## SrGeB₂O₆ (R3̄)
HSE results
theoretical min. direct gap: 6.86 eV
ρ: 4.26 g/cm3
E_compound − E_competing phases: 26 meV per atom